DFT results

When a substitutional aluminum impurity at the nickel site in NiNbB2 [Pnma] (25% Al doping) is calculated with r2SCAN meta-GGA, the density of states within about 0.4 eV of the Fermi level is 0.289 states/eV per atom.